Formula  Space group  Case  Method  Remark  Result
amorphous Ga-Zn-O with Ga:Zn = 1:1  -  O atom (neighbours Ga at 1.80 Å (which has 4 O), Zn at 1.91 Å (4 O), Zn at 1.91 Å (4 O); 3.32 Å from the defect) at an O vacancy (charge +2; the missing O was bonded to 1 Ga and 2 Zn; nearest metals Zn at 2.5 Å, Zn at 2.5 Å, Ga at 2.8 Å, Ga at 3.1 Å and Ga at 3.4 Å), smeared by 1 eV, energy axis anchored to the peak position measured for ZnO  r2SCAN with a full core hole  such values missed their lab check; a learned potential made the glass; includes a lasting rearrangement of the glass  oxygen K-edge photoabsorption onset (defined by σ reaching 0.25 Mb) 532.14 eV; spectral centroid Ec of the oxygen K-edge absorption in the range 528 to 548 eV 538.60 eV; energy of the 1st of 3 peaks in the oxygen K-edge X-ray absorption spectrum 535.0 eV; O K-edge photoabsorption peak location (no. 2 of 3) 537.8 eV; energy position of peak 3 of 3 in the O K-edge absorption spectrum 543.0 eV
bare wurtzite ZnO(10-10)  -  Zn atom (in C2H5Zn; bonded to C, and to O of the surface) of the adsorbed product of the step ZnEt2 → ZnEt* + Et*, coverage 0.75 per nm²  r2SCAN+rVV10  the product may have lower forms  Zn-C bond distance 1.92 angstrom; Zn(adsorbate)-O(surface) bond distance 1.85 angstrom; vertical offset Δz from the highest non-H atom of the pre-adsorption surface 1.5 angstrom
hydroxylated monoclinic ZrO₂ (1̄11) facet with 4.5 μ-OH groups per nm²  -  surface Zr atom (bonded to 2 H and 6 O; 1.7 Å below the adsorbate-free surface's top heavy atom) beside intact adsorbed SiH3(NiPr2), 0.75 nm⁻² coverage  HSE06 ΔSCF on r2SCAN+rVV10 geometries  its lab check passed, but had no case like this; its calibration, in a metal, may not carry over; a bond of the surface opens; less sure for a transition metal in a compound  Zr 3d5/2 core-level binding energy (CLBE, from the surface's pre-adsorption vacuum level, aligned to one measured peak) 185.62 eV
the reaction 5 Mo(CO)6(g) + 9 SiH2Cl2(g) → Mo5Si3(s) + 6 SiHCl3(g) + 30 CO(g) + 6 H2(g)  -  -  r2SCAN+rVV10//rev-vdW-DF2  this method missed its lab check, putting depositions too far uphill  reaction energy without zero-point or thermal corrections 22.22 eV; reaction free energy at 200 °C with each gas at 1 bar 2.21 eV; reaction free energy at 300 °C with each gas at 1 bar -1.57 eV; reaction free energy at 400 °C with each gas at 1 bar -5.30 eV
beta-gallium oxide  C2/m  Cl dopant on an O site adjacent to a Li dopant on a Ga site (Cl_O–Li_Ga), charge 0, spin 1/2, on the Ga site with 4 O at a mean 1.84 Å and the O site with 3 Ga at a mean 1.91 Å, about C1 symmetry, nucleus: Ga with 4 O at 1.83 to 1.86 Å, 3.28 Å from the atom with the most spin  DD-PBE0 on HSE06 geometries  the sign means little, as η is near 1  CQ(⁶⁹Ga) 17.8 MHz
gas-phase dissociative ionization e⁻ + Co(MeCp)H → Co(MeCp)⁺ + H + 2 e⁻  -  -  CCSD(T)//ωB97X-D3(BJ)  not checked against measurements  thermochemical threshold Eth(0 K) 9.63 eV
alpha-alumina  -  Sn dopant on an Al site (Sn_Al), spin magnetic moments of 1 and 0 μB in charge states 0 and -1, respectively  HISS  one charge is never the lowest (negative U)  mass-weighted lattice relaxation ΔQ between the 0 and -1 charge states 2.40 amu^½ Å; maximum atomic displacement between charge states 0 and -1 0.18 angstrom
amorphous In-Ga-O with In:Ga = 1:1  -  12 O atoms (those within 4 Å of the defect) at an O vacancy (charge +2; the missing O was bonded to 1 In and 2 Ga; nearest metals Ga at 1.7 Å, Ga at 1.8 Å, In at 2.1 Å, Ga at 2.9 Å and Ga at 3.2 Å)  r²SCAN  not checked against measurements; a learned potential made the glass; includes a lasting rearrangement of the glass; without the cell's charged background, about 0.2 eV higher per unit of positive charge  mean initial-state O 1s core-level shift (CLS) in binding energy vs. the same atoms without the defect 0.15 eV
HfO₂ with the monoclinic P21/c structure and dual cation substitution by Sc (3.12%) and V (3.12%)  -  relaxed lattice parameters and positions (zero stress), one Hf₃₀ScVO₆₄ SQS, no configurational averaging  r2SCAN+rVV10  not checked against measurements  calculated E_gap (counting any defect levels) 1.8 eV
aqueous Ta-O scission with H₃PO₄ as the etching species (TaO(OH)₂-OTaO(OH)₂ cluster for Ta₂O₅)  -  extra explicit waters: 2, etchant: 1 M, path: new group binds to the metal first  ωB97M-V/SMD//B3LYP-D4  this method missed its lab check; includes the metal's uptake of water; the metal may hold too few waters; forms with a further bridge, which can be much lower, were left out  free energy of the pre-reaction complex with respect to the isolated reactants at 25 °C -57.9 kJ/mol; Gibbs energy of activation Δ‡G for TS1 measured from the isolated reactants (formation of the Ta-O bond, 25 °C) -53.4 kJ/mol; free energy of intermediate 1 (bond not yet cleaved, new ligand other than water bound to the metal) at 25 °C with respect to the separated reactants -98.5 kJ/mol; relative free energy of TS2 at 25 °C (Ta-O bond formation, separated reactants taken as zero) -95.9 kJ/mol; relative Gibbs energy ΔG of INT2 (bond uncleaved, incoming non-water group bound to the metal, 25 °C, separated reactants as zero) -124.4 kJ/mol; free energy at 25 °C of the third activated complex (cleavage of the Ta-O bond) with the separated reactants taken as zero -55.1 kJ/mol
cobalt monosilicide  P2₁3  H at a vacancy trap on the Co sublattice, H with 2 Co and 1 Si neighbors  r²SCAN  not checked against measurements  vacancy trapping energy of interstitial hydrogen neglecting zero-point energy (positive when trapping is favorable) 0.23 eV; binding energy Eb between the vacancy and the H interstitial (zero-point vibrations included, positive if binding is favourable) 0.26 eV
O₃ on GaN(101̄0) (F on every top Ga, H on every top N, one each)  -  molecular adsorption, coverage 1.01 nm⁻²  r2SCAN+rVV10  -  E_def(surface) 0.01 eV; adsorbate strain energy (distortion/interaction analysis) 0.00 eV; interaction energy of the strained adsorbate and surface in the distortion/interaction analysis -0.47 eV; non-local dispersion part of the adsorption energy -0.16 eV; ΔZPE_ads 0.03 eV; maximum adsorbate vibrational wavenumber (harmonic approximation) 1244 cm^-1
gaseous GaMe3  -  name: trimethylgallium (TMGa)  binary-encounter-Bethe (BEB) theory on G0W0 levels//ωB97X-D3(BJ)  not checked against measurements  incident electron energy at maximum ionization cross section 72 eV
bare (111)-oriented palladium surface  -  C atom (in CO; bonded to O, and to 3 Pd of the surface) of reacted W(CO)6 (split into C5O5W (on Pd) and CO (on Pd)), 0.95 nm⁻² coverage  PBEsol ΔSCF on r2SCAN+rVV10 geometries  its lab check passed, but had no case like this; other products may be lower  C 1s binding energy (referenced to the Fermi level, calibrated to one measured line) 285.70 eV
PbZrO3  Pbam  Bi on Pb's site, on the 4h site with 8 O neighbours at a mean 2.73 Å  HSE  spin-orbit coupling matters here, and is left out; a charge may not be stable; the carriers may be the host's own; the host's gap is unsure; this method missed its lab check  (+3/+1) charge transition level above the VBM 0.27 eV; (+3/+1) charge transition level below the CBM 3.66 eV
divanadium nitride  P3̄1m  Ca diffusion by exchange with a vacancy, at a V lattice site with a paired V vacancy, rich limits bounded by the pure elements or by spontaneously forming vacancies, no competing compounds included  RPBE on r2SCAN geometries  the same calculation in r2SCAN missed its lab check; diffusion in real samples may be far faster  activation energy of diffusion with equilibrium vacancies, V-rich 4.56 eV; activation energy of diffusion with equilibrium vacancies, N-rich 3.29 eV